Calculations on Ge-site Ta (Ta_Ge) in α-germanium telluride with DD-RSH-CAM (remark: a further charge may be stable; this method missed its lab check) yield a lowest thermodynamically stable charge state of 0.00 e.

Calculations on Ga-site B (B_Ga) in ZnInGaO4 (indium gallium zinc oxide) (R3m, #160) with DD-RSH-CAM yield a lowest thermodynamically stable charge state of 0.00 e.

Calculations on interstitial F in MgAl2O4 spinel (Fd-3m) with HSE06 (remark: a lower state may be missing; a further charge may be stable; this method missed its lab check) yield a lowest thermodynamically stable charge state of -1 e.

With r2SCAN with HSE06 band edges, we obtain for Mg-site Ce (Ce_Mg) in periclase (magnesium oxide) (remark: a further charge may be stable; a lower state may be missing; not checked against measurements) a lowest thermodynamically stable charge state of 0.00 e.